First-principles data

| Compound | Space group | Case | Functional | Remark | Surface energy σ [J/m2] |
|---|---|---|---|---|---|
| Li3SbO6H6Cl2 | R-3m, rhombohedral | (01-12) face | r2SCAN | - | 0.34 |
| ZnGeWO6 | P312, trigonal | (0001) face | r2SCAN | may be polar | 1.48 |
| WKO3 | P6_3/mmc, hexagonal | (11-22) face | r2SCAN | - | 0.92 |
| InLi3Se2Cl2 | P-4m2, tetragonal | (114) face | r2SCAN+rVV10 | - | 0.45 |
| LiMgSb | P42/mmc | (101) surface | r2SCAN+rVV10 | - | 0.63 |
| RhNiYbAs2 | P4/nmm, tetragonal | (112) face, no spin | r2SCAN | - | 0.98 |
| Ga2NiLa | Cmcm, orthorhombic | (131) face, no spin | r2SCAN | - | 1.13 |
| NaY2S3 | P63/mmc | (0001) surface | r2SCAN | - | 0.53 |
| Ga2CuIr | P4/mmm, tetragonal | (102) face | r2SCAN | - | 0.93 |
| Al2NbMg | P4/mmm, tetragonal | (212) face | PBEsol | - | 1.45 |
| Sr10As2Se7 | C2/m, monoclinic | (001) face | r2SCAN | - | 0.53 |
| Ti3N | R-3c | (11-26) surface | r2SCAN | - | 2.40 |